Computed values

r2SCAN meta-GGA gives the (100) facet of tetragonal BaIr2BAs (I4mm, No. 107) (slab thickness = 6.0 Å) a surface energy per unit area of 1.34 J/m².
DFT (PBEsol) gives the (110) facet of tetragonal Sc4ZrCu5 (P4/mmm, No. 123) (slab thickness = 9.0 Å) a surface energy per unit area of 1.46 J/m².
r2SCAN+D3(BJ)-ATM gives the (10-10) facet of hexagonal Y6PdBi2 (P-62m, No. 189) (slab thickness = 7.2 Å) a surface energy per unit area of 0.99 J/m².
HSE06 hybrid DFT gives the (110) facet of cubic BaSrAgBi (F-43m, No. 216) (slab thickness = 11.5 Å) a surface energy per unit area of 0.45 J/m².
DFT (PBEsol) gives the (110) facet of alpha-PbO2-type SnO2 (slab thickness = 7.3 Å) a surface energy per unit area of 1.25 J/m².
r2SCAN meta-GGA predicts that the (001) surface of Au3CuIn (P21/c) (16.6 Å film) has a surface energy per unit area of 0.93 J/m².
HSE06 hybrid DFT predicts that the (110) facet of tetragonal Ta2Co2AlSb (I-42d, No. 122) (slab thickness = 8.2 Å) (remark: doubtful: it includes the strain energy of another functional's geometry) has a surface energy per unit area of 2.58 J/m².
r2SCAN meta-GGA gives the (100) facet of tetragonal SrPdMnGe2 (I-4m2, No. 119) (slab thickness = 4.3 Å) (remark: doubtful: it includes the strain energy of another functional's geometry) a surface energy per unit area of 1.09 J/m².
HSE06 hybrid DFT predicts that the (0001) facet of rhombohedral Pd2Se3 (R-3c, No. 167) (slab thickness = 10.9 Å) (remark: doubtful: it includes the strain energy of another functional's geometry) has a surface energy per unit area of 0.05 J/m².
HSE06 hybrid DFT predicts that the (110) facet of orthorhombic SrCaAuAl (Amm2, No. 38) (slab thickness = 6.2 Å) (remark: doubtful: it includes the strain energy of another functional's geometry) has a surface energy per unit area of 0.62 J/m².
PET-OMAD-S (machine-learned potential) gives the (11-20) facet of rhombohedral TiCuAl2 (R-3m, No. 166) (slab thickness = 7.1 Å) a surface energy per unit area of 1.44 J/m².
r2SCAN meta-GGA gives the (001) facet of orthorhombic YPt4Ge (Pmma, No. 51) (slab thickness = 20.5 Å) a surface energy per unit area of 0.97 J/m².
r2SCAN+rVV10 gives the (110) surface of MgNbRuAl (F-43m) (13.3 Å film) (remark: doubtful: it includes the strain energy of another functional's geometry) a surface energy per unit area of 2.25 J/m².
DFT (PBEsol) predicts that the (11-20) facet of hexagonal YAuSi (P63mc, No. 186) (slab thickness = 10.6 Å) has a surface energy per unit area of 1.55 J/m².
DFT (PBEsol) predicts that the (100) surface of Lu2Au2Sn (P42/mnm) (11.6 Å film) has a surface energy per unit area of 1.43 J/m².
HISS predicts that the (11-20) surface of YbZn2As2 (P-3m1) (4.1 Å film) (remark: doubtful: it includes the strain energy of another functional's geometry) has a surface energy per unit area of 0.71 J/m².
r2SCAN meta-GGA gives the (11-20) facet of rhombohedral AuSn2Sb (R-3m, No. 166) (slab thickness = 6.3 Å) a surface energy per unit area of 0.54 J/m².
HSE06 hybrid DFT predicts that the (100) facet of tetragonal ordered In0.6Ga0.4As0.4Sb0.6 (I-4m2, No. 119) (slab thickness = 6.6 Å) (remark: doubtful: it includes the strain energy of another functional's geometry) has a surface energy per unit area of 0.50 J/m².
DFT (PBEsol) predicts that the (100) surface of Sr3BiS4 (I4/mmm) (6.0 Å film) has a surface energy per unit area of 0.44 J/m².
r2SCAN+rVV10 gives the (100) facet of tetragonal Mn4RhCo3 (I4/mmm, No. 139) (slab thickness = 8.1 Å) a surface energy per unit area of 2.59 J/m².
r2SCAN meta-GGA predicts that the (11-20) facet of hexagonal ScAgSn (P-6m2, No. 187) (slab thickness = 4.7 Å) has a surface energy per unit area of 1.06 J/m².
r2SCAN meta-GGA predicts that the (110) facet of tetragonal Sc5As4S (I4/m, No. 87) (slab thickness = 12.0 Å) has a surface energy per unit area of 1.20 J/m².
OFR2 predicts that the (101) surface of Zr2TiO6 (P42/mnm) (8.5 Å film) (remark: doubtful: it includes the strain energy of another functional's geometry) has a surface energy per unit area of 1.15 J/m².
DFT (PBEsol) gives the (11-20) surface of TiTaZnC (R3m) (6.1 Å film) a surface energy per unit area of 2.53 J/m².
HSE06 hybrid DFT gives the (010) facet of monoclinic ordered Mg0.25Cd0.75S0.5Te0.5 (Cm, No. 8) (slab thickness = 4.3 Å) a surface energy per unit area of 0.25 J/m².
r2SCAN meta-GGA predicts that the (010) facet of orthorhombic Au2CuSn3 (Cmcm, No. 63) (slab thickness = 11.2 Å) has a surface energy per unit area of 0.67 J/m².
HSEsol gives the (101) facet of tetragonal ordered Ta0.8Nb0.2Mo (P4/mmm, No. 123) (slab thickness = 9.4 Å) (remark: doubtful: it includes the strain energy of another functional's geometry) a surface energy per unit area of 3.61 J/m².
HSE03 predicts that the (110) facet of monoclinic Ca4O3F2 (C2/m, No. 12) (slab thickness = 12.6 Å) (remark: doubtful: it includes the strain energy of another functional's geometry) has a surface energy per unit area of 1.47 J/m².
DFT (PBEsol) gives the (100) facet of tetragonal AuAgIn (I4mm, No. 107) (slab thickness = 10.7 Å) a surface energy per unit area of 0.91 J/m².
MS0 predicts that the (001) facet of tetragonal Sc4CSn2 (I4/mmm, No. 139) (slab thickness = 7.4 Å) (remark: doubtful: it includes the strain energy of another functional's geometry) has a surface energy per unit area of 0.70 J/m².
rMS-RPBEl gives the (010) surface of In3SbS6 (P21/m) (3.8 Å film) (remark: doubtful: it includes the strain energy of another functional's geometry) a surface energy per unit area of 0.10 J/m².
r2SCAN+D3(BJ)-ATM+SOC gives the (10-10) surface of Sc6IrAs2 (P-62m) (19.0 Å film) (remark: doubtful: it includes the strain energy of another functional's geometry) a surface energy per unit area of 1.10 J/m².